First-principles data

Ti8N4O (space group P-4m2), P_N center (site 2 of 3), 1 out of 8; r²SCAN; a-axis lattice constant 4.271 Å; c 8.631 Å; average distance from the dopant site to its 6 nearest neighbors 2.297 Å; relative change in volume per atom 5.243 %
Na2MnNiO4 (space group P2/m), neutral Mn vacancy, 32-atom cell; HSE03; theoretical maximum bandgap in the neighbourhood of the Fermi energy 1.563 eV; theoretical gap between the highest occupied and lowest unoccupied levels 1.563 eV; total magnetization of the cell 13 μB; largest single-site spin moment (m_max) 2.998 μB